We ran DFT (LDA) on SnSi4Ge4C in Cm and found that its cell volume per atom is 19.1 A^3/atom.
When cubic PuAl3 is calculated with TM, the cell volume per atom is 18.4 A^3/atom.
We ran rigid-ion Morse (force field) on Sr4SiGeO8 in Cmmm and found that its cell volume per atom is 12.8 A^3/atom.
When InAl6Sb7 in R3, No. 146 is calculated with DFT (PBEsol), the cell volume per atom is 30.0 A^3/atom.